Crystal & Space group & Theory & Average nearest-neighbor distance at the 3-coordinate Se site [Å] \\
\hline
MoWSe₄ & #6 & PBE+D3(BJ) & 2.566 \\
PtHfSe₄ & #10 & PBE+D3(BJ) & 2.609 \\
VSnSe4 & P2/m & PBE+D3(BJ) & 2.621 \\
Pt₂NbSe₆ & #12 & PBE+D3(BJ) & 2.558 \\
VMo₂WSe₈ & #6 & r²SCAN+D3(BJ) & 2.542 \\
PtCrSe₄ & #10 & rev-vdW-DF2 & 2.519 \\
Ta2NbWSe8 & P2/m & GGA-PBE & 2.575 \\
PtVSe₄ & #10 & PBE+D3(BJ) & 2.516 \\